First-principles data

osmium (Os) [P6_3/mmc], vacancy-assisted molybdenum migration, occupying the Os lattice site, associated with a missing Os atom | r²SCAN (remark: not checked against measurements) | migration barrier (within the (001) plane): 3.23 eV | upper bound on the migration barrier (in all three dimensions): 3.37 eV | solute-vacancy binding energy (positive if they attract): 0.02 eV
InGaZnO4 (amorphous, quench rate = 3 K/ps), O atom (bonded to 2 Ga and 2 Zn at 1.91 to 2.19 Å), quenched sample no. 3, free of defects | r²SCAN (remark: such values missed their lab check; a learned potential made the glass) | quadrupole coupling C_Q of ¹⁷O: -3.24 MHz | field-gradient asymmetry η: 0.51
gas-phase dissociation 1,3,5-C6H3F3⁺ → C6H2F3 (SMILES Fc1[c]c(F)cc(F)c1) + H⁺, parent molecule: 1,3,5-trifluorobenzene | ωB97M-V//ωB97X-D3(BJ) (remark: not checked against measurements) | dissociation energy at 0 K: 9.12 eV
N dangling bond bonded to three Ga in the Al2O3/Al0.25Ga0.75N(0001) interfacial region, 1.0 Å into the Al0.25Ga0.75N from interface 2, the N face, (000-1), of Al0.25Ga0.75N against Al2O3, total charge 0, reaction: N-H + H′2 → N-H′ + HH′ | r²SCAN+rVV10 (remark: one path at one site in one model; not checked against measurements) | forward barrier: 1.91 eV | reverse barrier: 1.91 eV | reaction energy (final less initial state): 0.00 eV
gaseous Ir(MeCp)(C2H4)2, name: bis(ethylene)(methylcyclopentadienyl)iridium | r²SCAN-D4//ωB97X-D3(BJ) (remark: not checked against measurements; the ion is at best metastable) | adiabatic electron affinity: -0.41 eV | anion vertical detachment energy: 0.37 eV
ferroelectric lithium niobate [R3c], Si_i | r²SCAN with HSE06 band edges (remark: a lower state may be missing; a further charge may be stable) | lowest stable charge: 1 e
Be2Hf [P6/mmm] | r²SCAN (remark: the lattice has imaginary phonons at 295 K in one or more functionals) | lattice constant a: 3.7779 Å | lattice constant c: 3.1696 Å [experimental value: a = 3.788, c = 3.168 Å (AlB2 type)]
zinc blende indium phosphide, In_i, charge +1, atom: In with 4 P at 2.53 to 2.69 Å and 1 In at 3.09 Å, bonded to the defect's own In | r²SCAN | Bader charge of In (ground state): 0.81 e | change in the Bader charge of In (from the perfect crystal): -0.01 e
CHNH* dissociation into CH* and NH* on Mo(110) | RPBE//rev-vdW-DF2 | activation barrier from the adsorbed reactant: 0.69 eV
electron-impact ion-pair formation from gas-phase TeO2Cl2 giving rearranged TeO2Cl⁺ and Cl⁻ | r²SCAN-D4//ωB97X-D3(BJ) (remark: not checked against measurements) | thermochemical threshold energy at 0 K: 8.24 eV
vacuum-separated Hf0.5Zr0.5O2 (111) slab containing 5 cation planes and constructed from the non-centrosymmetric orthorhombic structure (space group Pca2_1), polar axis c, Hf and Zr in alternate planes, in-plane lattice relaxed, with areas as cut, with 1 × (OH⁻ added on the positive face and H⁺ added on the negative face) per 45 Å² cell | r²SCAN+rVV10 (remark: not checked against measurements) | spacing between cation layers 1 and 2 (counted from the polarization's positive face): 2.996 Å | spacing between cation layers 2 and 3 (counted from the polarization's positive face): 2.978 Å | spacing between cation layers 3 and 4 (counted from the polarization's positive face): 2.991 Å | spacing between cation layers 4 and 5 (counted from the polarization's positive face): 2.977 Å
B solute atom at the [1-10]-axis Σ11 symmetric tilt CSL boundary on the (113) plane of fcc Cu, one solute per 0.85 nm² of boundary area | r²SCAN (remark: not checked against measurements) | free-surface segregation energy from an interstitial site in bulk Cu (negative if bound) (solute at its most stable site on either fracture surface): -0.88 eV
SiO2 on polar-face GaN, Ga atom (bonded to 1 H at 1.78 Å and 4 N at 1.98 to 2.02 Å; bonded to the added H; 4.0 Å into the GaN from the interface at the N face (000-1) of GaN) at interstitial H (charge -1; 4.6 Å into the GaN from the interface at the N face (000-1) of GaN) in a stack | PBEsol ΔSCF on HSE06 geometries (remark: atoms' shifts narrowly missed their lab check; one small model of the interface) | core-level Ga 2p binding-energy shift (relative to the mean line inside the GaN without the defect): -0.60 eV | initial-state part of the Ga 2p shift (relative to the mean line inside the GaN without the defect): -0.59 eV | final-state (screening) part of the Ga 2p shift (relative to the mean line inside the GaN without the defect): -0.01 eV
O migration toward the Ni/Si-terminated (111) face of NiSi from just beneath it, axes b < a < c, the most weakly bound atom of an adsorbed layer of 5.2 O atoms/nm² (4 per cell), with the others left on the surface, from its most stable site up to 2.15 Å deep to that on the surface | rev-vdW-DF2 (remark: not checked against measurements; the layer reconstructs the surface, and other reconstructions may be lower; rough, as the saddle is mainly a motion of other atoms; the saddle leads to a state with a displaced host atom) | zero-point correction to the barrier: -0.04 eV | rate prefactor (300 °C): 1.2e+13 s⁻¹
the Σ13 (510)[001] symmetric tilt grain boundary in CsCl-type RhAl | r²SCAN | radius of the largest interstitial hole, to the nearest nucleus: 2.28 Å
wurtzite GaN [P63mc], Ge on N's site, in its lowest form at each charge | HSE06 (remark: not checked against measurements) | transition level above the valence band top at a hydrostatic volume change of -1.5% (+1/0): 1.387 eV | transition level above the valence band top at a hydrostatic volume change of +1.5% (+1/0): 1.370 eV | transition level above the valence band top at -2% biaxial strain in the (001) plane (+1/0): 1.428 eV | transition level above the valence band top at +2% biaxial strain in the (001) plane (+1/0): 1.074 eV | transition level above the valence band top at -1% strain under uniaxial stress along [100] in the most favourable orientation (+1/0): 1.296 eV | transition level above the valence band top at +1% strain under uniaxial stress along [100] in the most favourable orientation (+1/0): 1.296 eV
reaction RhCl(CO)2(g) → Rh(s) + 1/2 Cl2(g) + 2 CO(g) | ωB97M(2) with measured sublimation enthalpies (remark: the same calculation in ωB97M-V missed its lab check) | reaction enthalpy at 298 K: 0.73 eV
gaseous SF4Br, name: bromotetrafluorosulfur | ωB97M-V without VV10//ωB97X-D3(BJ) (remark: not checked against measurements; a species has a lower, rearranged form) | mean static electronic polarizability: 7.62 Å³
gas-phase reaction CH3CHCCCH2 → CH2CCCCH2 + H2 | optB88-vdW//PBE0-D3(BJ) (remark: not checked against measurements) | reaction enthalpy at 298 K: 130.3 kJ/mol
bare AlN(10-10), Al atom (in CH3AlCl; bonded to C and Cl, and to 2 N and Al of the surface) of reacted AlMe2Cl (split into CH3AlCl (on Al and N) and CH3 (on Al)), coverage 1.08 per nm² | r²SCAN+rVV10 (remark: other products may be lower) | bond length Al-C: 1.94 Å | bond length Al-Cl: 2.34 Å | shortest bond length Al-N (to the surface): 1.93 Å | longest bond length Al-N (to the surface): 1.96 Å | bond length Al-Al (to the surface): 2.50 Å | height above the adsorbate-free surface's top heavy atom: 1.4 Å
hydrogenated amorphous silicon carbonitride (SiCN:H) with 39% H (modelled as Si36N22C28H54), reaction Si-N + H2 → Si-H + H-N of one molecule with one Si-N bond, at one 1.75 Å bond picked for a low transition state, with the attacked Si bonded to 2 N and 2 C, and the leaving N to 1 H and 2 Si at angles of 108° and 115° to the bond | r²SCAN on r²SCAN+rVV10 geometries (remark: the same calculation in r2SCAN+rVV10 missed its lab check on reaction energies; the glass is a bond-switching model; the attacked bond doesn't fully break) | reaction energy (from the free gas and the empty glass, negative if favourable): 0.92 eV
4H-silicon carbide, Ti_Si, 4H polytype, charge -1, spin 1/2, on the quasi-cubic site of Si, about C1 symmetry, nucleus: Si with 4 C at 1.83 to 1.90 Å, 3.15 Å from the atom with the most spin | DD-PBE0 on HSE06 geometries (remark: not fully relaxed; sensitive to the k-mesh; the isotropic part lacks core polarization) | isotropic ²⁹Si hyperfine coupling a: -21.8 MHz | axial ²⁹Si hyperfine coupling b (A∥ = a + 2b): -1.15 MHz
gas-phase dissociation FeCpCl → FeCp + Cl | PBE0-D3(BJ)//ωB97X-D3(BJ) (remark: not checked against measurements; a ground state's spin is unsure) | bond dissociation energy at 0 K: 4.73 eV
isolated neutral P–K diatomic system, lowest state found, impact parameter b = 0, vs. E_cm | scalar-relativistic Hartree-Fock (remark: not checked against measurements) | distance of closest approach (at 1000 eV): 0.4384 Å | distance of closest approach (at 3000 eV): 0.2765 Å
amorphous SiO2 with 4.1 Si-CH3 per nm², reaction HfCl4 → HfCl3* + Cl* (opening one of the surface's Si-O bonds), 1.45 nm² cell | HSE06-D3(BJ)//r²SCAN+rVV10 (remark: r2SCAN+rVV10 missed its lab check on barriers; an unconfirmed saddle; may include the release of crowding strain; one patch of a glass that a learned potential made; the slab may have a lower form) | activation barrier (from the adsorbed state): 1.93 eV | transition-state energy (relative to the separated reactants): 0.88 eV
fcc silver(111) / fcc iridium(111), from bottom to top, interface supercell of 12:13 surface cells, strain no more than 1.3%, close-packed rows 16° off those of the crystal before | r²SCAN + Landauer transport (remark: this method missed its lab check; an idealized interface) | specific resistance: 0.712 fΩ m² | mean electron reflection probability (incident from the lower Ag): 25.7 % | mean electron reflection probability (incident from the upper Ir): 65.4 % | Landauer conductance per area: 0.6395 ×10¹⁵ S/m²
Ru(0001), with a quarter layer of O in hcp hollows (2×2), surface Ru atom (bonded to O and 9 Ru, and to Cl of the adsorbate; 1.1 Å below the adsorbate-free surface's top heavy atom; one of 3 alike) beside reacted ClF3 (split into Cl (on Ru) and 3 × F (on Ru)), coverage 0.99 per nm² | r²SCAN ΔSCF on r²SCAN+rVV10 geometries (remark: its lab check passed, but had no case like this; other products may be lower) | core-level Ru 3d5/2 binding energy (from the Fermi level, calibrated to one measured line): 280.22 eV | core-level Ru 3d5/2 binding-energy shift (relative to the substrate's own line): 0.22 eV | initial-state part of the Ru 3d5/2 shift (relative to the substrate's own line): 0.27 eV | final-state (screening) part of the Ru 3d5/2 shift (relative to the substrate's own line): -0.05 eV
gaseous ZrH2F, name: fluorodihydridozirconium | binary-encounter-Bethe (BEB) theory on Hartree-Fock orbitals with an ωB97M-V threshold (remark: not checked against measurements; Hartree-Fock's electronic state may differ from DFT's) | total electron-impact ionization cross section at 8 eV: 0.0226 Å² | total electron-impact ionization cross section at 10 eV: 0.281 Å² | total electron-impact ionization cross section at 12 eV: 0.638 Å² | total electron-impact ionization cross section at 15 eV: 1.67 Å² | total electron-impact ionization cross section at 20 eV: 3.11 Å² | total electron-impact ionization cross section at 30 eV: 4.95 Å²
the gas-phase dissociation MnOBr⁻ → MnBr⁻ + O | ωB97M-V//ωB97X-D3(BJ) (remark: not checked against measurements) | dissociation energy at 0 K: 5.10 eV
anatase TiO2 co-doped with 1 La substituting for Ti and 1 interstitial H per 8 formula units, most stable configuration found, fully relaxed cell, P1 symmetry, ideal anatase axes with a ≤ b | r²SCAN+rVV10 (remark: this method missed its lab check; the cell is polar, so this may be a frozen ferroelectric's response) | soft-mode frequency along a: 100 cm-1 | soft-mode frequency along b: 268 cm-1 | soft-mode frequency along c: 254 cm-1 | soft-mode share of the ionic permittivity along a: 0.40 | soft-mode share of the ionic permittivity along b: 0.31 | soft-mode share of the ionic permittivity along c: 0.21
the reaction 3 RhF6(g) + 17/2 SiH3N(CH3)2(g) → Rh3Si4(s) + 9/2 SiF4(g) + 17/2 HN(CH3)2(g) + 17/2 H2(g) | RPBE//rev-vdW-DF2 (remark: this method missed its lab check, putting depositions too far uphill) | electronic reaction energy: -47.20 eV | reaction free energy with each gas at 1 bar (200 °C): -52.07 eV | reaction free energy with each gas at 1 bar (300 °C): -53.14 eV | reaction free energy with each gas at 1 bar (400 °C): -54.20 eV
gas-phase reaction Hf(CH3O)3Cp + SiH(NH2)3 → HfH(CH3O)2Cp + Si(NH2)3(OCH3), second reactant: a molecular model of a hydride on nitride; surface modeled: silicon nitride | r²SCAN-D4//ωB97X-D3(BJ) (remark: not checked against measurements; the saddle lies below the separated products; another of the model's groups binds in the highest saddle, which may lie too low) | activation enthalpy at 298 K (from separated reactants, singlet path): -6.9 kJ/mol